aqueous [MoF2(OH)(H2O)3], octahedral, quartet
functional: ωB97M-V/SMD//B3LYP-D4 with 12 explicit outer waters
total intrinsic atomic orbital charge on the outer waters: 0.09 e

diamond cubic Si (Fd-3m), Ge-Si pair (Ge_Si–Si_i), charge -1, spin 1/2, about Cs symmetry, nucleus: Si with 4 Si at 2.35 to 2.37 Å, 5.24 Å from the atom with the most spin, mean of 2 alike
functional: r2SCAN on HSE06 geometries
remark: probably depends on the cell's size; sensitive to the k-mesh; rough, as it's sensitive to the k-mesh; the isotropic part lacks core polarization
isotropic ²⁹Si hyperfine coupling a: -6.03 MHz
axial ²⁹Si hyperfine coupling b (A∥ = a + 2b): -1.69 MHz

initially clean W(110) with 7.1 Cl atoms added per nm², recoil ejection of Cl from the surface, Cl recoil perpendicular to and away from the surface, outermost site, 3 Cl–W surface bonds, cell area 0.85 nm², 0 K
functional: PBEsol on r2SCAN geometries
remark: the same calculation in r2SCAN missed its lab check on differences between elements' cohesive energies
frozen-atom removal energy (to take neutral Cl far away with every atom frozen): 4.32 eV

distorted, bare (100) slab of cubic TaN, surface N atom (bonded to 4 Ta, and to C of the adsorbate; 0.3 Å above the adsorbate-free surface's top heavy atom) beside intact adsorbed acetic acid, surface concentration Γ = 0.65 nm⁻²
functional: PBEsol ΔSCF on r2SCAN+rVV10 geometries
remark: its lab check passed, but had no case like this; the thin slab distorts; the surface is metastable, as it has a lower form; the slab is probably too thin, so it may be 0.4 eV off; at best metastable, as a reacted form is lower
core-level N 1s binding energy (from the Fermi level, calibrated to one measured line): 398.67 eV
core-level N 1s binding-energy shift (relative to the substrate's own line): 0.03 eV

gaseous HfCp2H⁻, triplet, anion of: bis(cyclopentadienyl)hydridohafnium
functional: ωB97X-D3(BJ)
remark: a ground state's spin is unsure; more diffuse functions might bind the anion more
shortest Hf-C distance (center to ligand): 2.439 Å
longest Hf-C distance (center to ligand): 2.511 Å
Hf-H distance (center to ligand): 1.938 Å
Cp-Hf-Cp angle: 143 degrees
Cp-Hf-H angle: 109 degrees

N on S's site beside a vacancy of S across the layer in free-standing monolayer 2H-WS2
functional: hybrid DFT (HSE06)
remark: such values missed their lab check
transition level above valence band (+1/0): 0.80 eV
transition level below conduction band (+1/0): 1.56 eV
transition level relative to the vacuum level (+1/0): -5.31 eV
transition level above valence band (0/-1): 1.70 eV
transition level below conduction band (0/-1): 0.66 eV
transition level relative to the vacuum level (0/-1): -4.41 eV

amorphous In-Ga-Zn oxide (In:Ga:Zn = 3:1:1), O atom (bonded to 3 In at 2.09 to 2.10 Å), defect-free, quenched sample 3
functional: r2SCAN with semicore states
remark: such values missed their lab check; a learned potential made the glass
quadrupole coupling C_Q of ¹⁷O: 5.35 MHz

β-Ga2O3 (C2/m), Ga monovacancy, charge 0, spin 1/2, on the Ga site with 4 O at a mean 1.84 Å, about C1 symmetry, nucleus: Ga with 5 O at 1.87 to 2.08 Å, part of the defect, 3.19 Å from the atom with the most spin
functional: DD-PBE0 on HSE06 geometries
remark: this charge is never the stable one; the isotropic part lacks core polarization
isotropic ⁶⁹Ga hyperfine coupling a: -3.98 MHz
axial ⁶⁹Ga hyperfine coupling b (A∥ = a + 2b): 0.44 MHz

non-crystalline Hf2Si2O5N2, reaction Hf-N + H2O → Hf-OH + H-N of one molecule with one Hf-N bond, at one 2.08 Å bond picked as typical, with the attacked Hf bonded to 5 O and 2 N, and the leaving N to 1 Si and 2 Hf at angles of 106° and 122° to the bond, at the transition state
functional: r2SCAN+rVV10
remark: a learned potential made the glass; other bonds change too; the attacked bond doesn't fully break
imaginary wavenumber with the rest of the glass held still: 606 cm-1
distance from the attacked Hf to the leaving N: 2.20 Å
distance from the attacked Hf to the molecule's O: 2.76 Å
distance from the molecule's O to the transferred H: 1.24 Å
distance from the leaving N to the transferred H: 1.27 Å

low-density amorphous structure of InGaZnO4 at 5.24 grams per cubic centimetre, O atom (bonded to 2 In, 1 Ga and 1 Zn; 2.53 Å from the defect) at an O vacancy holding two H (charge 0; as two H on metals; the missing O was bonded to 2 In and 2 Zn; nearest metals Zn at 2.1 Å, In at 2.2 Å, Zn at 2.6 Å, In at 3.2 Å and Ga at 3.4 Å)
functional: DFT (r2SCAN)
remark: not checked against measurements; a learned potential made the glass; includes a lasting rearrangement of the glass; with the core hole its sign may differ
initial-state O 1s binding-energy shift (relative to its element's mean in the defect-free film): 0.48 eV
initial-state O 1s binding-energy shift (relative to the same atom without the defect): -0.02 eV

Cu in place of one Si atom in the top plane of the Si-terminated hexagonal MoSi2(10-11) surface
functional: rev-vdW-DF2
remark: this method missed its lab check on pure metals
substitution energy (Cu taken from solid Cu, Si returned to solid Si): 1.17 eV
segregation energy (from the like site 4.5 Å deep, negative if this site is favored): 0.08 eV

reaction Ru(acac)3(g) + 24 H2O(g) → Ru(s) + 15 CO2(g) + 69/2 H2(g), acac: acetylacetonate
functional: r2SCAN+rVV10//rev-vdW-DF2
remark: this method missed its lab check, putting depositions too far uphill
electronic reaction energy: 15.95 eV
reaction free energy with each gas at 1 bar (200 °C): -3.43 eV
reaction free energy with each gas at 1 bar (300 °C): -6.15 eV
reaction free energy with each gas at 1 bar (400 °C): -8.97 eV

the aqueous conversion of [Ga(N2H5)(OH)(H2O)4]³⁺ (octahedral, singlet, ligand bound by 1 amine N, protonated at amine N) to [Ga(N2H4)(H2O)5]³⁺ (octahedral, singlet, ligand bound by 1 amine N), balanced by liquid water; ligand, in any protonation state: hydrazine
functional: r2SCAN-D4/SMD//B3LYP-D4 with no outer waters
remark: not checked against measurements
standard Gibbs energy change at 25 °C: 7.3 kJ/mol

unsupported 8-cation-layer (101) slab cleaved from ferroelectric o-HfO2 (Pca21), polarization along c, 1 F⁻ adsorbed on the positive surface and 1 H⁺ on the negative surface per 36 Å² cell
functional: r2SCAN+rVV10
remark: not checked against measurements
spacing between cation layers 1 and 2 (counted from the polarization's positive face): 1.654 Å
spacing between cation layers 2 and 3 (counted from the polarization's positive face): 1.829 Å
spacing between cation layers 3 and 4 (counted from the polarization's positive face): 1.813 Å
spacing between cation layers 4 and 5 (counted from the polarization's positive face): 1.822 Å
spacing between cation layers 5 and 6 (counted from the polarization's positive face): 1.780 Å
spacing between cation layers 6 and 7 (counted from the polarization's positive face): 1.911 Å

atomic N adsorbed on bare RuAl(110), coverage 1.00 per nm²
functional: r2SCAN+rVV10
remark: this method missed its lab check
adsorption energy (negative if bound): -5.81 eV
adsorption energy (against half a free N2 molecule): -1.02 eV

Rh2LaGe2 (I4/mmm), geometry optimized at the r²SCAN level
functional: DFT-PBEsol
ballistic conductance per area (across the (001) plane): 0.588 ×10¹⁵ S/m²
ballistic conductance per area (across the (100) plane): 0.368 ×10¹⁵ S/m²
ballistic conductance per area (across the (110) plane): 0.363 ×10¹⁵ S/m²
ballistic conductance per area (across the (101) plane): 0.421 ×10¹⁵ S/m²
ballistic conductance per area (across the (111) plane): 0.399 ×10¹⁵ S/m²